DFT results

According to r2SCAN, Sn impurity in strained Si(001) under Cl (ε = +3%, Δμ_Cl = −0.1 eV) has a surface energy (E<sub>surf</sub>) of 0.479 J/m^2, a clearing potential Δμ<sub>clear</sub> of -1.02 eV, a distance to the nearest phase transition of 0.90 eV and a segregation energy ΔE<sub>seg</sub> of -0.0849 eV.